Computed values

Crystal	Case	Method	Remark	net charge on Zn from ground-state IAO population analysis [e]
amorphous Al2O3 on an amorphous InGaZn4O7 substrate	Zn atom (bonded to 3 O at 1.86 to 1.95 Å; 3.1 Å from the defect's centre; 1.6 Å into the amorphous InGaZn4O7 from the interface) at an O vacancy with 2 N in place of 2 O beside it (charge +3; spin moment 1 μB; 1.3 Å into the amorphous Al2O3 from the interface) in a stack	DFT-HSE06	one small model of the interface; includes a wider rearrangement of the stack; atoms move off their sites	1.47